Calculated properties

Q: What does r2SCAN+rVV10 give for a coherent epitaxial Mo film on Nb(100) (2 monolayers)?
A: The surface work function is 3.88 eV, the shortest bond from the contact layer to a substrate Nb atom is 2.86 Å, the Bader charge per atom in the first layer is -0.22 e, the magnitude of the topmost atomic layer's Hirshfeld magnetic moment per atom (spin only) is 1.03 μB and the d-band centre of the outermost atomic layer, referenced to the Fermi energy is -0.06 eV.

Task: estimate the r2SCAN+rVV10 result for a coherent epitaxial Pd film on Rh(110) (2 monolayers) (remark: the slab's magnetism may be an artefact).
Answer: surface work function 4.80 eV, shortest bond from the contact layer to a substrate Rh atom 2.71 Å, Bader charge per atom in the first layer -0.04 e, magnitude of the topmost atomic layer's Hirshfeld magnetic moment per atom (spin only) 0.03 μB and d-band centre of the outermost atomic layer, referenced to the Fermi energy -1.85 eV

Task: estimate the rev-vdW-DF2 result for an overlayer of CN on Al-terminated RuAl(100) (1.07 nm² cell).
Answer: surface work function at 0.9 adsorbates/nm² 3.84 eV, average QTAIM (Bader) charge per adsorbate at 0.9 nm⁻² -1.07 e, surface work function at 3.7 adsorbates/nm² 4.91 eV, average QTAIM (Bader) charge per adsorbate at 3.7 nm⁻² -1.03 e, surface work function at 5.6 adsorbates/nm² 5.39 eV and average QTAIM (Bader) charge per adsorbate at 5.6 nm⁻² -1.00 e

Task: estimate the PBEsol on rescaled r2SCAN geometries result for a freestanding 2.37-nm-thick (111)-oriented thin film of Ag [Fm-3m] (10 atomic layers) (remark: this method missed its lab check on elements' work functions).
Answer: Φ 4.55 eV